Compound  Symmetry  Functional  Lowest optical phonon at the zone centre (negative if imaginary) [cm⁻¹]
PtPdSi2  P2_1/m, #11  MACE-MPA-0 (machine-learned potential)  50.43
PbGeCSi  R3m, #160  PET-OMat-S (machine-learned potential)  70.53
CaZrSi2  Amm2, #38  MACE-MPA-0 (machine-learned potential)  148.0
RuCuAl4  I422  PET-MAD-S 1.6 (machine-learned potential)  130.9